DFT results

Crystal; Symmetry; System; Functional; ΔEf [eV per atom]
AlGaAs₂; Cm, no. 8; Cm chemical order, 56% hetero-pairs; DFT-PBEsol; -0.36